DFT results

## H₆K₂Pt (#225), -1.2% (110) biaxial strain
PET-OMat-S (machine-learned potential) results
E_strained − E_unstrained: 0.432 meV/atom
average in-plane stress (tensile positive): -0.379 GPa

## ZrTiO4 (I-4m2), +1.6% biaxial strain in the (001) plane
PET-OMAD-S (machine-learned potential) results
E_strained − E_unstrained: 5.435 meV/atom
average in-plane stress (tensile positive): 4.301 GPa

## CdSnO3 (C2/m), -3.6% biaxial strain in the (001) plane
PBEsol results
E_strained − E_unstrained: 12.88 meV/atom
average in-plane stress (tensile positive): -3.553 GPa

## VHf2NbC4 (Pmmm), -3% biaxial strain in the (001) plane
MACE-MPA-0 (machine-learned potential) results
E_strained − E_unstrained: 39.24 meV/atom
average in-plane stress (tensile positive): -19.11 GPa

## GaInN₂ (#8), -1% uniaxial strain parallel to [010]
GFN1-xTB (tight binding) results
E_strained − E_unstrained: 0.478 meV/atom
σ (uniaxial, tension positive): -1.049 GPa

## Hf₂Si₄TiZr (#6), +0.8% (010) biaxial strain
PET-OMAD-S (machine-learned potential) results
E_strained − E_unstrained: 1.606 meV/atom
average in-plane stress (tensile positive): 1.935 GPa

## NiPdSi (#189), +4.5% uniaxial deformation along [0001], cell otherwise fixed
PET-OMat-S (machine-learned potential) results
E_strained − E_unstrained: 15.93 meV/atom
σ (uniaxial, tension positive): 8.728 GPa

## BBaF₁₀P (#189), +1% (0001) biaxial strain
PET-OMAD-S (machine-learned potential) results
E_strained − E_unstrained: 0.283 meV/atom
average in-plane stress (tensile positive): 0.291 GPa

## BaO₆SrTi₂ (#25), +1% (100) biaxial strain
PET-OMat-S+D3(BJ) (machine-learned potential) results
E_strained − E_unstrained: 1.757 meV/atom
average in-plane stress (tensile positive): 2.185 GPa

## Ga3AlP3As (Cm), -1.5% uniaxial strain along [010]
MACE-MPA-0 (machine-learned potential) results
E_strained − E_unstrained: 1.750 meV/atom
σ (uniaxial, tension positive): -1.739 GPa

## Cd₃HgSe₂Te₂ (#25), (001) plane strained biaxially by -3%, remaining dimensions unchanged
PBE+D3 results
E_strained − E_unstrained: 18.52 meV/atom
average in-plane stress (tensile positive): -3.319 GPa

## Nb₂P₃Ta (#43), (001) plane strained biaxially by +1.5%, remaining dimensions unchanged
PET-OMAD-S (machine-learned potential) results
E_strained − E_unstrained: 9.757 meV/atom
average in-plane stress (tensile positive): 6.509 GPa

## GeSn₃ (#15), -2.4% (001) biaxial strain
MACE-MPA-0 (machine-learned potential) results
E_strained − E_unstrained: 6.273 meV/atom
average in-plane stress (tensile positive): -1.645 GPa

## GeO₈SiSn₂ (#65), -1.2% uniaxial strain parallel to [001]
PBEsol results
E_strained − E_unstrained: 1.652 meV/atom
σ (uniaxial, tension positive): -4.203 GPa

## CaINNa₂ (#123), +1.5% uniaxial strain parallel to [100]
PET-OMat-S (machine-learned potential) results
E_strained − E_unstrained: 0.700 meV/atom
σ (uniaxial, tension positive): 0.638 GPa

## NaInS2 (R-3m), +2.4% biaxial strain in the (0001) plane, other dimensions held
LDA results
E_strained − E_unstrained: 10.82 meV/atom
average in-plane stress (tensile positive): 3.393 GPa

## Na₄S₄Sn (#114), +1% uniaxial strain parallel to [110]
PET-OMAD-S (machine-learned potential) results
E_strained − E_unstrained: 0.240 meV/atom
σ (uniaxial, tension positive): 0.322 GPa

## AlIn₂N₄Sc (#99), +0.8% uniaxial strain parallel to [110]
PET-OMAD-S (machine-learned potential) results
E_strained − E_unstrained: 0.561 meV/atom
σ (uniaxial, tension positive): 1.905 GPa

## C₂N₄OY₂ (#15), +1% (001) biaxial strain
PBE results
E_strained − E_unstrained: 1.343 meV/atom
average in-plane stress (tensile positive): 1.949 GPa

## InGa2AlAs4 (P-4m2), -3.6% uniaxial strain along [100]
PBE+D3(BJ) results
E_strained − E_unstrained: 10.57 meV/atom
σ (uniaxial, tension positive): -3.808 GPa

## wurtzite InN, -2% (10-10) biaxial strain
GFN1-xTB (tight binding) results
E_strained − E_unstrained: 5.603 meV/atom
average in-plane stress (tensile positive): -2.610 GPa

## 27R-CSi, -0.8% uniaxial strain parallel to [11-20]
PET-MAD-S 1.6 (machine-learned potential) results
E_strained − E_unstrained: 0.893 meV/atom
σ (uniaxial, tension positive): -3.466 GPa

## Ge₃N₈Si₃ (#174), -0.75% (0001) biaxial strain
PET-OMAD-S (machine-learned potential) results
E_strained − E_unstrained: 1.799 meV/atom
average in-plane stress (tensile positive): -3.383 GPa

## AlAsGa₃Sb₃ (#160), -1.5% (0001) biaxial strain
PBEsol results
E_strained − E_unstrained: 5.150 meV/atom
average in-plane stress (tensile positive): -2.006 GPa